[PBEsol] Mg2SnSiN4 (P2221, no. 17): bulk modulus = 151 GPa
[r2SCAN] Fe6NiPtN2 (Fm-3m, no. 225): volume = 11.1 Å³/atom